At the ωB97X-D3(BJ) level, gaseous WMe6 (name: hexamethyltungsten) shows an E_ZPE of 5.950 eV.
At the RPBE level, the Σ7 (321)[-111] symmetric tilt grain boundary in rock-salt TiN (remark: not checked against measurements) shows an interfacial work of separation of 2.06 J/m².
According to harmonic transition-state theory on optB88-vdW//rev-vdW-DF2, the decomposition of surface-bound Al(CH3)I2 to surface-bound Al(CH3)I and iodine adatom on Mo(110) (remark: the same calculation in rev-vdW-DF2 missed its lab check on barriers; an adsorbate has partly split; a pose with a barely broken bond is lower; the path may not begin at the reactant's pose) has a base-10 logarithm of the per-site reverse rate constant in s⁻¹ at 300 °C and unit coverages of -16.2.
According to transition-state theory on r2SCAN+rVV10, the reaction O-H* + SiH(NMe2)3 → O-SiH(NMe2)2* + HNMe2 (SiH(NMe2)3 = tris(dimethylamino)silane) at a full inhibitor layer of (dimethylamino)trimethylsilane (bound by SiMe3(NMe2) + H* → SiC3H9* + C2H7N; 2.8 per nm²), less one molecule per cell, on amorphous SiO2 with 4.1 OH per nm² (1.45 nm² cell, gas at 10 Pa) (remark: not checked against measurements; a higher saddle may lie on the way; an unconfirmed saddle; one patch of a glass that a learned potential made; the slab has a lower form; with estimated vibrations) has an Arrhenius activation energy of the reaction from the adsorbed state at 250 °C of 0.93 eV, a log10 of the prefactor of the reaction from the adsorbed state in s⁻¹ at 250 °C of 11.3, a base-10 logarithm of the unimolecular rate constant from the adsorbed state in s⁻¹ at 250 °C of 2.3 and a log10 γ (γ = reaction probability per collision) at 250 °C of -10.4.
At the ωB97X-D3(BJ) level, the transition state of the gas-phase silylation WH2Cp2 + SiH2Cl2 → WH(SiHCl2)Cp2 + H2 (on the singlet surface) shows a length of the forming H–H bond of 1.20 Å and a MBO of the forming H–H bond of 0.26.
According to LAK on r2SCAN geometries, an In atom (bonded to 5 O; 2.75 Å from the defect) at interstitial H (charge +1; as a hydroxyl; nearest metals In at 2.7 Å, In at 2.7 Å, In at 2.8 Å, In at 2.8 Å and In at 2.9 Å) in amorphous In-Ga-Zn oxide (In:Ga:Zn = 10:1:1) (remark: such values missed their lab check, which had only other elements; a learned potential made the glass) has an indium-115 quadrupolar coupling C_Q of 158 MHz.
According to ωB97M-V//ωB97X-D3(BJ), the gas-phase dissociative ionization e⁻ + TeF3 → TeF2⁺ + F + 2 e⁻ (remark: not checked against measurements) has a thermochemical reaction threshold ΔE(0 K) of 12.46 eV.
At the RPBE level, the gallium arsenide GaAs (space group F-43m) (relaxed [111] tensile loading at a fixed hydrostatic pressure of 8 GPa, with the pressurized crystal as the stress and strain reference) (remark: not checked against measurements) shows a theoretical tensile strength, taken at the first true-stress peak of 18.8 GPa and a critical engineering strain ε_c at peak tensile stress of 21.3 %.
At the r2SCAN-D4//ωB97X-D3(BJ) level, cleavage of the TaCl–O bond in gas-phase TaOCl (remark: not checked against measurements; a ground state's spin is unsure; lacks the spin-orbit correction) shows a BDE at 0 K of 8.64 eV.
According to rev-vdW-DF2//r2SCAN+rVV10, the reaction toluidine → C7H8N* + H* (by N-H scission; toluidine = p-toluidine) on bare W(110) (1.13 nm² cell) (remark: not checked against measurements) has a reaction energy with the products still adsorbed and the surface annealed, referenced to the separated reactants of -3.51 eV.
At the rev-vdW-DF2 level, the reaction 1/2 [NiCl2]2(g) + 3/2 SiH4(g) → NiSi(s) + 1/2 SiCl4(g) + 3 H2(g) (remark: this method missed its lab check, putting depositions too far uphill) shows a ZPE-uncorrected reaction energy (electronic energies only) of -3.68 eV, a reaction Gibbs energy at 200 °C with all gaseous species at partial pressures of 1 bar of -4.23 eV, a reaction Gibbs energy at 300 °C with all gaseous species at partial pressures of 1 bar of -4.33 eV and a reaction Gibbs energy at 400 °C with all gaseous species at partial pressures of 1 bar of -4.43 eV.
At the r2SCAN-D4//ωB97X-D3(BJ) level, the gas-phase dissociative electron attachment e⁻ + WCl4 → WCl3 + Cl⁻ (remark: not checked against measurements) shows a thermochemical reaction threshold ΔE(0 K) of 0.45 eV.